Simulation summary

Calculations on the reaction CNH* → CN* + H* on Al/Cu-terminated θ-CuAl2(101) with rev-vdW-DF2 (remark: this method missed its lab check; a much lower path may exist) yield an activation energy (Ea) relative to the adsorbed reactant state of 1.22 eV. With r2SCAN+rVV10, we obtain for isolated Pb atom on defective free-standing ML 1T-ZrS2 (one V_S, upper S sublayer) (remark: not checked against measurements) an Ea for penetration of the sheet from above, from the landing site of 3.80 eV and a permeation barrier through the sheet from the lower side, relative to the adsorption site where the atom lands of 2.84 eV. With r2SCAN+rVV10, we obtain for initially bare hexagonal La2O3(0001), after adsorbing 1.7 HCl per nm² (1.20 nm² cell) an average Bader charge on added H atoms coordinated to 1 O of 0.56 e and a mean length of the H-O bonds formed by added H with O coordination number 1 of 0.964 Å. With HSE, we obtain for the lithium-tin pair (Li_Ga–Sn_Ga) in beta-gallium sesquioxide [C2/m, No. 12] (charge +1, spin 1, on the Ga site with 4 O at a mean 1.84 Å and the Ga site with 6 O at a mean 2.00 Å, about Cs symmetry, nucleus: Sn with 6 O at 2.01 to 2.12 Å, part of the defect, 4.49 Å from the atom with the most spin) an atomic spin population (Voronoi partitioning) of 0.000 electrons. Calculations on the arsenic-beryllium pair (As_B–Be_B) in cubic boron monoarsenide [F-43m, No. 216] (in its lowest form at each charge) with DD-r2SCAN (remark: not checked against measurements) yield a lowest principal value of the elastic dipole tensor for q = -1, EF = E_VBM (positive = expansive) of 15.1 eV, a middle eigenvalue of the elastic dipole tensor, charge state -1, EF at the valence band maximum (positive for lattice expansion) of 23.3 eV and a largest principal value of the elastic dipole tensor in charge state -1 with the Fermi level at the VBM (positive for lattice expansion) of 24.4 eV. Calculations on the etch step (*CH2)Si(CH3)3 + HF(g) → *CH3 + SiF(CH3)3(g) (HF breaking the last Si-C back bond) on α-cristobalite SiO2(101) with 4.9 single silanols per nm² (1.63 nm² cell) with r2SCAN+rVV10 (remark: this method missed its lab check on barriers) yield an E_act (adsorbed reactants → TS) of 1.36 eV, a barrier height relative to the separated reactants of 0.69 eV and a backward activation energy Ea,b (adsorbed products as reference) of 2.60 eV. With r2SCAN+rVV10, we obtain for a gain peak (mostly the O-H stretch of hydrogen-bonded OH bonded to two Zr; the higher in wavenumber of 2 such) in the infrared difference spectrum (after less before, reacting groups only, field normal to the surface, 20 cm-1 line width) of the step O-H* + SiMe3(NMe2) → O-SiMe3* + HNMe2 on ZrO2(001) (monoclinic, hydroxylated, 7.5 bridging OH/nm²) (1.1 nm² cell) (remark: such values missed their lab check in r2SCAN+rVV10; the product may have lower forms) a harmonic frequency of 3420 cm^-1. With r²SCAN, we obtain for an O atom (bonded to 1 Ga and 2 Zn at 1.81 to 2.01 Å) in amorphous indium gallium zinc oxide with an atomic ratio of In:Ga:Zn = 5:1:3 (defect-free, quenched sample 6) (remark: such values missed their lab check; a learned potential made the glass) a nuclear quadrupole coupling constant C_Q of ¹⁷O of 3.15 MHz and a ηQ of 0.78. With HISS, we obtain for interstitial O near the interface of SiO2 on the polar faces of Al0.25Ga0.75N (0.3 Å into the amorphous SiO2 from interface 2, the N face, (000-1), of Al0.25Ga0.75N against SiO2, bonded to 1 Ga + 1 O + 1 Si at charge +2, bonded to 1 Ga + 1 Si at charge -2) (remark: one site in one model; a metastable level in HSE06; not converged with the cell's size; an unsure charge correction; its depth differs with its charge; the same calculation in HSE06 missed its lab check) a (-1/-2) charge transition level above the VBM of Al0.25Ga0.75N of 1.43 eV. Calculations on a cobalt atom occupying a gold lattice site (Co_Au) in gold dialuminide (AuAl2) [Fm-3m, No. 225] (rich limits set by the pure elements or spontaneous vacancies, ignoring other compounds) with PBEsol on r2SCAN geometries (remark: not checked against measurements) yield a defect formation energy of dissolved Co, Au-rich chemical potentials, bulk Co reference of 0.27 eV and a defect formation energy of dissolved Co, Al-rich chemical potentials, bulk Co reference of -1.08 eV. Calculations on H interstitial in the interfacial region of Al2O3 on As-terminated (001) GaAs (2.4 Å into the GaAs from interface 2, the lower As-terminated (001) face of GaAs against Al2O3, bonded to 1 As at charge +1, bonded to 1 Ga at charge -1) with TASK (remark: one site in one model; one charge is only metastable; its depth differs with its charge; the same calculation in HSE06 missed its lab check) yield a (+1/0) charge transition level above the VBM of GaAs of 2.15 eV and a (0/-1) charge transition level above the VBM of GaAs of -0.09 eV. With r2SCAN-D4//ωB97X-D3(BJ), we obtain for W(CH3)5Cl + HCl → W(CH3)4Cl2 + CH4 (gas-phase protonolysis) (remark: the same calculation in ωB97M-V missed its lab check on activation energies) a H(TS) − H(separated reactants) at 298 K on the singlet (S = 0) surface of 27.4 kJ/mol.